First-principles data

Crystal & Symmetry & Functional & Remark & Enthalpy of mixing ΔH_mix from the Cm end members Cd₂Hg₄S₃Se₃ and Cd₂Zn₄S₃Se₃ [meV per atom] \\
\hline
Cd₂Hg₂S₃Se₃Zn₂ & Cm, No. 8 & WC & doubtful: it includes the strain energy of another functional's geometry & 12.39 \\